DFT results

compound  space group  system  theory  result
trigonal Al3Ru2  P-3m1  -  r2SCAN-L  density of states within about 0.2 eV of the Fermi level 0.383 states/eV per atom
orthorhombic LuHfB4  Pmmm  constrained to the HfZrB4 lattice  rSCAN  density of states within about 0.2 eV of the Fermi level 0.175 states/eV per atom
orthorhombic NiRh2Mg3  Cmmm  -  AM05  density of states within about 0.2 eV of the Fermi level 0.488 states/eV per atom
orthorhombic AuPd4La  Cmmm  constrained to the LaPd4Cu lattice  DFT-r2SCAN  density of states within about 0.2 eV of the Fermi level 0.482 states/eV per atom; Drude plasma energy (mean over directions) 4.101 eV; resistivity times mean free path, ρλ (mean over directions) 16.05 10⁻¹⁶ Ω m²